{"compound": "cubic LiFe3", "space_group": "Pm-3m", "method": "PET-OMat-S (machine-learned potential)", "remark": "without LO-TO splitting", "maximum zone-center phonon frequency (no LO-TO splitting) [1/cm]": 491}
{"compound": "orthorhombic Hg2SnCdTe4", "space_group": "Pmmm", "method": "r2SCAN", "atomic volume [Å³/atom]": 29}
{"compound": "orthorhombic Mn3AgF10", "space_group": "Fddd", "method": "r2SCAN", "magnetic moment per atom [μ_B/atom]": 0.9}
{"compound": "Heusler Fe2MnSi", "method": "PBEsol", "density of states within about 0.2 eV of the Fermi energy [states/eV per atom]": 1.003, "Fermi-surface average of vF [10⁵ m/s]": 1.343, "spin polarization near the Fermi level [%]": 98.03, "max. atomic spin moment ms [μB]": 2.429, "free-carrier plasma energy averaged over all directions [eV]": 2.678, "(ρλ)_avg over directions [10⁻¹⁶ Ω m²]": 11.94}
{"compound": "trigonal elemental selenium", "space_group": "P3_121", "observed": "band gap 1.8 eV (grey (trigonal))", "method": "HSE06", "calculated band gap Eg [eV]": 1.1}
{"compound": "rock-salt indium mononitride", "method": "LDA", "remark": "doubtful: it includes the strain energy of another functional's geometry", "relative energy vs. the wurtzite polymorph [meV atom⁻¹]": 160.6}
{"compound": "L12-ordered AuFe3", "method": "WC", "bulk modulus [GPa]": 189}
{"compound": "cubic disilver selenide", "space_group": "Fm-3m", "system": "-2.4% biaxial strain in the (001) plane", "method": "PET-OMAD-S (machine-learned potential)", "remark": "without LO-TO splitting", "maximum zone-center phonon frequency (no LO-TO splitting) [1/cm]": 107}
{"compound": "GeSnO4", "space_group": "I41md", "method": "PBE", "calculated band gap Eg [eV]": 0.8}
{"compound": "Hf2ZrSe3Te3", "space_group": "P3m1", "method": "PBEsol", "remark": "doubtful: it includes the strain energy of another functional's geometry", "formation enthalpy [eV per atom]": -1.1}
{"compound": "tetragonal Ta2Zr", "space_group": "I4/mmm", "system": "-3% uniaxial strain along [001]", "method": "LDA", "density of states within about 0.2 eV of the Fermi energy [states/eV per atom]": 1.384, "Fermi-surface average of vF [10⁵ m/s]": 3.549, "elastic strain energy [meV atom⁻¹]": 7.669, "uniaxial stress (tension positive) [GPa]": -3.887}
{"compound": "Na3Li3As2", "space_group": "P3m1", "method": "PET-MAD-S 1.6 (machine-learned potential)", "formation enthalpy [eV per atom]": -0.6}